Computed values

Within GFN1-xTB (tight binding), hexagonal CSi3 [P-6m2] (remark: without LO-TO splitting) is found to have a highest optical phonon frequency at Γ of 675 cm⁻¹.
Within r²SCAN, orthorhombic Sc3NiCu2 [Cmmm] (+3% biaxial strain parallel to (001), zero out-of-plane strain) (remark: without LO-TO splitting) is found to have a highest optical phonon frequency at Γ of 220 cm⁻¹.
rhombohedral ZnIn2SnO6 [R3] was studied in PBEsol+D3, where its theoretical E_gap equals 1.0 eV.
Experimentally, GeO2 (phase not stated) has a static permittivity of 7.44 (in the basal plane, 298 K, infrared). alpha-cristobalite germanium dioxide was studied in r2SCAN+D3(BJ)-ATM, where its total (electronic + ionic) dielectric constant equals 5.
Within PBEsol, VWTaO6 [P42nm] (remark: not the ground state; doubtful) is found to have a formation energy from the elements of -2.4 eV atom⁻¹.
rhombohedral Cd5PbSSe5 [R3] was studied in TASK, where its theoretical direct band gap equals 2.222 eV.
Within PBEsol, chalcopyrite MgSiAs2 [I-42d] is found to have an elastic stiffness constant C44 of 40.95 GPa, a ν (Hill average) of 0.311, a longitudinal wave velocity of the polycrystalline aggregate of 5.239 km/s, a polycrystalline transverse sound velocity of 2.742 km/s and an elastic Debye temperature θD of 319.4 K.
orthorhombic Ca2Pd2CoNiP4 [C222] was studied in HISS, where its magnetization M equals 0.2 μ_B/atom.
Within rev-vdW-DF2, hexagonal Zr4GeC2S [P-6m2] is found to have a V/N of 16 Å³ per atom.
Within r²SCAN, KHCl2 [I4/mcm] is found to have a CBM effective mass of 0.43 m_0.
InGa2P3 [I-4m2] (-1.2% biaxial strain in the (001) plane) was studied in r²SCAN, where its strain component in the direction normal to (001) equals 1.091 %.
Within PBEsol, tetragonal ScZrN2 [P4/mmm] (ε_[110] = -1.5%, uniaxial) is found to have a DOS near EF (about ±0.2 eV) of 0.215 states/eV per atom, an average Fermi velocity of 8.930 10⁵ m/s, a ΔE vs. the undeformed cell of 4.148 meV per atom and a uniaxial stress (tension positive) of -7.891 GPa.
Within r²SCAN, Ba2Ga4SeS3Te4 [Pm] is found to have a highest Gamma-point phonon wavenumber of the calculated cell of 352.6 cm⁻¹ and a mixing energy relative to BaGa2Se2Te2 and BaGa2S2Te2 in the Cccm structure of -0.072 meV per atom.
Within r2SCAN+rVV10, orthorhombic germanium monosulfide [Pnma] (+1.6% [001] uniaxial strain, lateral dimensions fixed) is found to have a lowest zone-center optical phonon frequency (negative if imaginary) of 42.67 cm⁻¹.
trigonal SrZn2F6 [P-31m] (ε_[1-100] = -2%, uniaxial) was studied in DD-RSH-CAM, where its theoretical direct band gap equals 11.91 eV.
rhombohedral Hf2GaAl3 [R-3m] was studied in PBEsol, where its elastic stiffness constant C33 equals 251.5 GPa, its elastic stiffness constant C44 equals 97.77 GPa, its Drude ħω_p (rms average over x, y and z) equals 2.352 eV, its free-carrier plasma energy in the ab plane equals 2.275 eV, its c-axis Drude plasma frequency equals 2.500 eV and its direction-averaged resistivity scaling figure of merit (ρ0λ) equals 35.07 10⁻¹⁶ Ω m².